Simulation summary

[PBEsol] BiCs₂OF₅ in I4mm: volume = 22.5 Å³/atom
[rVV10] BiSbTe₅ in Cm: volume = 37.3 Å³/atom